Simulation summary

Crystal, Symmetry, System, Functional, Remark, Result
amorphous oxide with a metal composition of In:Ga:Zn = 1:1:2, -, "In atom (neighbours O at 2.06, 2.13, 2.16, 2.32 and 2.34 Å; nearest metal Zn at 2.98 Å; 2.13 Å from the defect) at an O vacancy (charge +1; the missing O was bonded to 2 In, 1 Ga and 1 Zn; nearest metals Ga at 1.9 Å, In at 2.1 Å, Zn at 2.5 Å, In at 2.7 Å and Ga at 3.0 Å)", r2SCAN, not checked against measurements; a learned potential made the glass; this method's Ga and In couplings were 30 to 70% too small in two measured radicals; the isotropic part lacks core polarization; this form is never the stable one in HSE06, Fermi contact term for ¹¹⁵In 810 MHz; smallest-magnitude principal value of the ¹¹⁵In hyperfine tensor 781 MHz; second-strongest principal hyperfine coupling to the indium-115 nucleus 783 MHz; principal value of A(¹¹⁵In) with the largest magnitude 866 MHz
6.25 cat.% Al + 6.25 cat.% Gd co-doped tetragonal ZrO2 (P42/nmc) with compensating O vacancies on 3.12% of O sites, -, "fully relaxed, single Zr28Al2Gd2O62 SQS", HSE06, not checked against measurements, tr(ε_∞)/3 4.58
amorphous InGaZnO4 generated with a cooling rate of 270 K/ps, -, "O atom (bonded to 2 In and 1 Ga; to 2 In, 1 Ga and 1 Zn without the defect; 3.51 Å from the defect) at interstitial H (charge +1; as a hydroxyl; nearest metals Ga at 2.6 Å, Zn at 2.7 Å, In at 2.7 Å, In at 3.0 Å and In at 3.0 Å)", r2SCAN, "not checked against measurements; a learned potential made the glass; includes a lasting rearrangement of the glass; without the cell's charged background, about 0.2 eV higher per unit of positive charge; with the core hole its sign may differ", "O 1s binding energy shift in the initial-state approximation, relative to the O mean in the pristine film 0.62 eV; ΔE_B(O 1s, initial state) with respect to the same site in the defect-free cell -0.01 eV"
gas-phase DEA reaction HfHF3 + e⁻ → HfHF2⁻ + F, -, -, r2SCAN-D4//ωB97X-D3(BJ), not checked against measurements, thermochemical threshold at 0 K 6.38 eV
"initially bare β-Si3N4(10-10), after replacing 2 N by 3 O at 3.0 places per nm²", -, "reaction 2 N(surface) + 3 H2O(g) → 3 O(surface) + 2 NH3(g), 1.32 nm² cell", rev-vdW-DF2//r2SCAN+rVV10, "not checked against measurements; a rebuilt layer, which a real surface needn't reach; this coverage is unstable against its neighbours, or a lower structure was missed", "average reaction energy from zero to this coverage -6.00 eV; avg. reaction energy, initial coverage 2.3 nm⁻², final coverage as stated -3.64 eV"
"methylated amorphous SiO2 (a model of SiOCH), with 2.8 Si-CH3 and 1.4 OH per nm²", -, "reaction [C4H10O3P]* + Ru(PhEt)(Et-chd) → [C4H10O3P]Ru(PhEt)* + Et-chd (Ru(PhEt)(Et-chd) = (1-ethyl-1,4-cyclohexadiene)(ethylbenzene)ruthenium) at a full inhibitor layer of butylphosphonic acid (bound by BuPO3H2 + OH* → PC4H10O3* + H2O; 0.7 per nm²), 1.45 nm² cell", rev-vdW-DF2//r2SCAN+rVV10, not checked against measurements; one patch of a glass that a learned potential made; the slab may have a lower form, reaction energy from the separated reactants to the separated products 2.67 eV
gaseous SiH3(CH2Ph)⁺, -, "doublet, cation of: (benzyl)silane", ωB97X-D3(BJ), -, E_ZPE 3.921 eV
isolated neutral F–Re atom pair, -, "lowest state found, referenced to the free atoms", scalar-relativistic PBE0, "not checked against measurements; lacks spin-orbit coupling, which matters here", energy relative to the separated atoms at R = 1.4 Å 2.969 eV; energy relative to the separated atoms at R = 1.5 Å -0.783 eV; energy relative to the separated atoms at R = 1.6 Å -2.833 eV
unsupported (001) nanosheet comprising 6 cationic layers of orthorhombic Pca21-ZrO2, -, "NH-for-O substitution on both sides, 2 per side per 27 Å² cell, polar c-axis, sides named by the as-cut polarization direction", r2SCAN+rVV10, "not checked against measurements; the film left that phase as it relaxed, and what it became depends on the search", interlayer spacing between cation layers 1 and 2 (numbered from the positively polarized surface) 2.518 Å; interlayer spacing between cation layers 2 and 3 (numbered from the positively polarized surface) 2.620 Å; interlayer spacing between cation layers 3 and 4 (numbered from the positively polarized surface) 2.620 Å; interlayer spacing between cation layers 4 and 5 (numbered from the positively polarized surface) 2.621 Å; interlayer spacing between cation layers 5 and 6 (numbered from the positively polarized surface) 2.518 Å
bare Pt(111), -, "MoCl5 adsorbed on a full inhibitor layer of acetic acid (bound by AcOH → C2H3O2* + ½ H2; 7.2 per nm²), 1.67 nm² cell", r2SCAN+rVV10, "the adsorbed precursor is ionized, so this holds only at about one per cell", "d(Cl_mol···H_inh), shortest 2.67 Å; Mo height of the precursor above the pristine layer's top heavy atom 3.5 Å; Bader charge of the adsorbate -0.72 e"
gas-phase dissociative ionization e⁻ + SnMe3(CH2SiMe3) → SnMe3 + CH2SiMe3⁺ (rearranged) + 2 e⁻, -, -, r2SCAN-D4//ωB97X-D3(BJ), not checked against measurements, thermochemical threshold at 0 K 9.29 eV
monoclinic HfO2, P21/c, "interstitial N, net spin 1 μB at charge 0 and 0 μB at charge -1", HSE06, "the host also self-traps holes; such barriers missed their lab check, and real ones can be far lower", "classical hole trapping barrier from configuration-coordinate potential energy curves, defect charge -1 before capture 0.31 eV; Marcus barrier for hole capture in charge state -1 0.13 eV"
bare C54-phase TiSi2(001), -, "reaction Hf(NMe2)4 → C8H23HfN4* + H* (by C-H scission; Hf(NMe2)4 = tetrakis(dimethylamido)hafnium) at a full inhibitor layer of butanethiol (bound by BuSH → C4H9S* + H*; 5.1 per nm²), less one molecule per cell,, 1.57 nm² supercell, gas pressure 10 Pa", transition-state theory on optB88-vdW//r2SCAN+rVV10, not checked against measurements; an unconfirmed saddle; the slab has a lower form; with estimated vibrations, "log k (base 10, k in s⁻¹) for the surface reaction from the adsorbed state at 250 °C -12.8"
bare Cu(111) surface, -, "reaction BuSH → SH* + C4H9* (BuSH = butanethiol), 0.88 nm² supercell, gas pressure 10 Pa", transition-state theory on r2SCAN+rVV10, this method missed its lab check on sticking probabilities; with estimated vibrations, "log10 of the attempt frequency for reaction from the adsorbed state in s⁻¹ at 250 °C 13.1; log k (base 10, k in s⁻¹) for the surface reaction from the adsorbed state at 250 °C 4.2"
"near-interface Si dangling bond backed by three C, Al2O3 on 4H-SiC(0001)", -, "0.8 Å into the 4H-SiC from interface 1, the Si face, (0001), of 4H-SiC against Al2O3, total charge 0, reaction: Si• + H2O → Si-OH + H", LC-ωPBE, "one path at one site in one model; an end point may not be fully relaxed; more than one step, with one saddle converged; not checked against measurements", energy of the transition state with respect to the neutral dangling bond plus free H2O 0.70 eV
Cu_4 cluster supported on a MoS2 monolayer, -, unreacted on the surface, PBEsol, the same calculation in r2SCAN+rVV10 missed its lab check, energy of the heaped or upright form less the flat-lying form 0.12 eV
CH_ads on rhodium (111), -, -, rev-vdW-DF2, -, net adsorbate charge (Bader partitioning of the electron density) -0.28 e; ΔΦ_ads at an area of 1.01 nm² per adsorbate -0.18 eV; wavenumber of the stiffest harmonic adsorbate mode 2956 cm^-1
conversion of singlet distorted octahedral [WO2Cl(OH)(H2O)2] to singlet trigonal bipyramidal [WO2Cl(OH)(H2O)] in aqueous solution, -, stoichiometry completed with H₂O(l), ωB97M-V/SMD//B3LYP-D4 with no outer waters, not checked against measurements, standard free energy change ΔG° at 25 °C 19.1 kJ mol⁻¹
gas-phase ion-pair formation e⁻ + SiMeI3 → SiMeI2⁺ + I⁻ + e⁻, -, -, CCSD(T)//ωB97X-D3(BJ), not checked against measurements, thermochemical threshold at 0 K 7.00 eV
"SiH3CH3(a) → CH3(a) + SiH3(a), Ti5Si3(0001), Si/Ti termination", -, -, rev-vdW-DF2, the program warned about an electronic state; it probably has a faster way to split, "r(C···Si) of the scissile bond in the transition structure 3.13 Å; magnitude of the TS imaginary frequency with the slab atoms held fixed 31 cm^-1; q_ads(TS), net Bader charge -1.17 e; ΔZPE‡ (forward) -0.06 eV"
an extra Tl atom in amorphous InGaZnO4, -, "charge +1, mean over cells' lowest sites", r2SCAN, a learned potential made the glass; charge or spin leaves the guest in some cells, "Bader effective charge of Tl, positive for electron loss 1.06 e; total magnetic moment 0 μB"
polar orthorhombic Hf0.5Zr0.5O2 (space group 29) with cation-site La at 6.25% and compensating O vacancies on 1.56% of the O sublattice, -, "film constrained in plane to the (111) net of the polar phase, biaxially strained by +2%, own lowest-energy orientation, alloy modeled by one Hf15Zr15La2O63 SQS", r2SCAN+rVV10, -, average effective coordination number of O 3.3; mean bond length at O sites 2.151 Å
SiCHCH2 adsorbed on Al-terminated θ-CuAl2(001), -, -, optB88-vdW//rev-vdW-DF2, the same calculation in rev-vdW-DF2 missed its lab check, "E_form (ref. CH4(g), SiH4(g), H2(g)) 1.72 eV"
α-gallium nitride, -, "V_N–S_N, charge state 0", r2SCAN, such values missed their lab check, average change in nitrogen 1s binding energy from its perfect-crystal value for 2 atoms 4.7 Å from the defect center (initial-state approximation) 0.23 eV
sodium interstitial in amorphous Na2Si2O5, -, "q = +1, mean over supercells", DD-PBE0 on r2SCAN geometries, not checked against measurements; a learned potential made the glass, migration barrier over 10 Å from the lowest-energy site 0.90 eV
orthorhombic-phase Hf0.5Zr0.5O2 with TiN(111) top and bottom electrodes and 5.6 O atoms added per nm², -, N atom (bonded to 5 Ti at 2.00 to 2.15 Å; 2.1 Å from the defect's centre; 1.1 Å into the electrode from the electrode's outer plane that the polarization points towards) (the lower in binding energy of 2 such) at a Ti vacancy (in the electrode's outer plane that the polarization points towards) in a stack, r2SCAN ΔSCF, atoms' shifts narrowly missed their lab check; one small model of the interface; the oxide has a head-to-head domain wall, defect-induced shift in the N 1s binding energy of the same atom -0.68 eV
"O-deficient, Y-doped monoclinic ZrO2 (P21/c), 6.25% of cation sites holding Y and 1.56% of O sites empty for charge neutrality", -, "film constrained in plane to the (001) net of the polar phase, biaxially strained by -1%, own lowest-energy orientation, alloy modeled by one Zr30Y2O63 SQS", r2SCAN, not checked against measurements, ΔE vs. polar Pca21 film -28.6 meV per formula unit
wurtzite GaN with Zn on 33.3% of the cation sites and Nb on 16.7% of the cation sites, -, "stress-free, one quasi-random Ga24Zn16Nb8N48 cell", LDA, not checked against measurements, piezoelectrically stiffened longitudinal sound velocity along the c axis 6.64 km/s
amorphous Al2O3 with 7.2 OH/nm², -, "reaction Mo(CO)6 → Mo(CO)5* + CO at a full inhibitor layer of butylamine (bound by BuNH2 + OH* → C4H10N* + H2O; 3.6 per nm²), 1.11 nm² supercell, gas pressure 10 Pa", transition-state theory on optB88-vdW//r2SCAN+rVV10, not checked against measurements; an unconfirmed saddle; one patch of a glass that a learned potential made; the separated products may be too high; the slab has a lower form; with estimated vibrations, "log10 of the site-normalised net rate (s⁻¹) at 150 °C, parallel reactions not considered -9.3; log10 of the site-normalised net rate (s⁻¹) at 250 °C, parallel reactions not considered -7.8; log10 of the site-normalised net rate (s⁻¹) at 350 °C, parallel reactions not considered -6.7"
uncharged 180° domain wall in an SnS-type monolayer of GeS, -, "started on a row with an upper metal, two walls per 6 cells", LDA, "not checked against measurements; the wall may be at a saddle, and functionals differ widely", DW energy E_DW (negative if the striped state is preferred) 54.09 meV/Å; ratio of the peak polar displacement between domain walls to that of the monodomain layer 0.81
scandium monosilicide(2 0 1) surface, Cmcm, axes: 4.0 × 9.9 × 3.7 Å, r2SCAN+rVV10//rev-vdW-DF2, not checked against measurements, specific surface energy 1.9 J/m^2
gas-phase reaction ZrBr → Zr + Br, -, -, CCSD(T)//PBE0-D3(BJ), not checked against measurements; spin-orbit coupling is treated only roughly; a ground state's spin is unsure, BDE at 298 K 374.7 kJ mol⁻¹